Crystal & Case & Method & Remark & Phonon frequency (below which 50% of the heat is carried) [THz] & Phonon mean free path (below which 50% of the heat is carried) [nm] \\
\hline
beta-silicon carbide & Rh at the Si position, q = +1, defect density 1×10²⁰ cm⁻³, RTA at 300 K, without phonon-carrier scattering & HSE06 (partly with r2SCAN force constants) + T-matrix and Boltzmann transport & the same calculation in r2SCAN missed its lab check on dopants that give free carriers; the defect's scattering is probably a little low; may not be converged in the phonon mesh; from a small supercell, whose images affect the defect strongly & 2.6 & 960 \\